## scandium monosilicide (space group Pnma, orthorhombic), (2 1 1)-oriented surface
r2SCAN results
E_vac − EF: 3.8 eV

## W4PbO12 (space group Im-3m, cubic), (1 1 0)-oriented surface
r2SCAN results
E_vac − EF: 4.8 eV

## Sc2Sb3Te (space group P4mm, tetragonal), (1 1 0)-oriented surface
r2SCAN results
E_vac − EF: 4.6 eV

## LiHf2Co2CuSn2 (space group R3m), (11-20) surface, no spin
r2SCAN results
E_vac − EF: 3.7 eV